| Crystal | Symmetry | Case | Method | Remark | Result |
|---|---|---|---|---|---|
| MgLu2S4 | I41/amd | Au substituting for Mg, 1 in 4 | DFT-PBEsol | doubtful | c-axis lattice parameter 10.94 angstrom |
| Ge2As2Te5 | P-3m1, no. 164 | aluminum on the germanium site (Al_Ge), substituted fraction x = 1/8 | rev-vdW-DF2 | doubtful | c-axis lattice parameter 16.62 angstrom |
| GaAlSbBi | R3m, no. 160 | germanium on the antimony site (Ge_Sb), substituted fraction x = 1/7 | DFT-PBE | doubtful | c-axis lattice parameter 21.87 angstrom; change in average atomic volume -2.086 % |
| WMoTe4 | P-6m2, no. 187 | antimony on the tungsten site (Sb_W), substituted fraction x = 1/4 | rev-vdW-DF2 | - | c-axis lattice parameter 14.56 angstrom; ⟨dNN⟩ (dopant site, 6-fold coordination) 2.993 angstrom; change in average atomic volume 5.122 % |
| Ba2AgAuBi2 | P-6m2 | Pb substituting for Au, 1 in 4 | DFT (LDA) | doubtful | c-axis lattice parameter 9.078 angstrom |
| W2SSe3 | P3m1 | Br substituting for Se (site 1 of 3), 1 in 12 | PBE+D3(BJ) | doubtful | c-axis lattice parameter 12.63 angstrom; ⟨dNN⟩ (dopant site, 3-fold coordination) 2.611 angstrom; change in average atomic volume -0.535 % |
| ZrTiS4 | Pmmn, no. 59 | bismuth on the titanium site (Bi_Ti), substituted fraction x = 1/4 | DFT-PBE | doubtful | c-axis lattice parameter 17.65 angstrom; change in average atomic volume 4.446 % |
| Ba3N | P63/mcm, no. 193 | hafnium on the barium site (Hf_Ba), substituted fraction x = 1/18 | DFT-PBE | - | c-axis lattice parameter 6.913 angstrom; ⟨dNN⟩ (dopant site, 2-fold coordination) 1.976 angstrom; change in average atomic volume -4.293 % |